DFT results

Formula & System & Functional & Bond distance of the new O-Cu bond in the final state [angstrom] \\
\hline
Cu₂O(100) slab with 5.6 bridge-bonded OH per nm² (native Cu oxide model) & reaction C5H7O2* + H2O → Hacac + OH* at a full inhibitor layer of acetylacetone (enol) (bound by Hacac + OH* → C5H7O2* + H2O; 2.8 per nm²), 1.43 nm² periodic slab model & r2SCAN+rVV10 & 1.85 \\